Calculated properties

- TiO (P-62m), +0.75% biaxial strain in the (0001) plane: PBEsol ΔE vs. the undeformed cell 1.643 meV/atom, mean biaxial stress (tension positive) 3.393 GPa
- Ge₅Si₄C (Imm2), +1% equibiaxial strain in (001): SevenNet-l3i5 (machine-learned potential) ΔE vs. the undeformed cell 1.271 meV/atom, mean biaxial stress (tension positive) 1.044 GPa
- zinc-blende InSb (F-43m), +1.6% biaxial strain in the (110) plane, other dimensions held: SG4 ΔE vs. the undeformed cell 5.304 meV/atom, mean biaxial stress (tension positive) 1.500 GPa
- CrMo₈ (I4/mmm), +1% equibiaxial strain in (001): PET-OMAD-S (machine-learned potential) ΔE vs. the undeformed cell 4.116 meV/atom, mean biaxial stress (tension positive) 4.386 GPa